Computed values

Rb$_{2}$AgF$_{3}$ (space group Immm, orthorhombic) by r2SCAN+SOC => formation energy -2.26 eV/atom
CsKAg$_{2}$Te$_{2}$ (space group P-3m1, trigonal) by GGA-PBEsol => bulk modulus 27 GPa
Cu$_{2}$HgSiSeTe$_{3}$ (space group Cm, monoclinic), -1.2% uniaxial strain along [100] by GGA-PBEsol => density of states within about 0.2 eV of the Fermi level 0.025 states/eV per atom, energy relative to the unstrained cell 0.699 meV/atom, uniaxial stress, positive in tension -0.726 GPa
Ba2FeTaO6 (space group Fm-3m) by rev-vdW-DF2 (remark: not the ground state; doubtful: it includes the strain energy of another functional's geometry) => formation energy -2.82 eV/atom
Cd$_{3}$PBrI$_{2}$ (space group Pm, monoclinic), +0.75% uniaxial strain along [010] by GGA-PBEsol => energy relative to the unstrained cell 0.204 meV/atom, uniaxial stress, positive in tension 0.257 GPa
A15 Nb$_{3}$Sn (space group Pm-3n, cubic), +0.8% uniaxial strain along [001] by r²SCAN => density of states within about 0.2 eV of the Fermi level 1.301 states/eV per atom, energy relative to the unstrained cell -0.801 meV/atom, uniaxial stress, positive in tension 0.053 GPa
SrGeF$_{6}$ (space group Fm-3m, cubic) by HSE => formation energy -3.21 eV/atom
Ni$_{2}$PtAl$_{3}$ (space group Cmmm, orthorhombic) by r2SCAN+rVV10 => density of states within about 0.2 eV of the Fermi level 0.379 states/eV per atom